When MnSb2 (space group I4/mcm) is calculated with MACE-MPA-0 (machine-learned potential), the minimum optical phonon frequency ω_min at the Γ point (imaginary modes negative) is 59.71 cm^-1.